Crystal, Space group, Functional, Shear modulus [GPa], Young's modulus of elasticity [GPa], Poisson coefficient, ρ_calc [g/cm³], Bulk modulus (K) [GPa], Universal anisotropy, measured
Co4 Ga1 Mn3, "I4/mmm, #139", r2SCAN, 116, 290, 0.26, 8.54, 198, 0.71, -
Ni4 Ti3 Zn2, "P-3m1, #164", r2SCAN, 49.8, 136, 0.36, 7.38, 164, 4.4, -
Au2 Cu2 Ni1, "C2/m, #12", r2SCAN, 37.8, 106, 0.40, 14, 169, 2.4, -
Ba6 In2 N1, "Fm-3m, #225", r2SCAN, 10.2, 26.3, 0.28, 4.89, 20.1, 1.0, -
Ca2 N8 Si5, "Cc, #9", r2SCAN, 97.3, 246, 0.27, 3.07, 174, 0.14, -
CaAlB3O7, Cmme, r2SCAN, 130, 319, 0.23, 3.45, 197, 0.31, density = 3.44 g/cm³ (johachidolite)
Cs1 F1 H3 O3 P1, "P21/c, #14", r²SCAN+rVV10, 8.8, 23.2, 0.32, 3.24, 20.9, 1.3, -
ordered ZnTe0.75Se0.25, "P-43m, #215", r²SCAN+rVV10, 26.0, 67.5, 0.30, 5.63, 55.3, 0.73, -